crystal & case & functional & remark & electron energy at the peak of the ionization cross section [eV] \\
\hline
gaseous GaBr3(OMe2) & name: tribromo(dimethyl ether)gallium & binary-encounter-Bethe (BEB) theory on G0W0 levels//ωB97X-D3(BJ) & not checked against measurements & 68 \\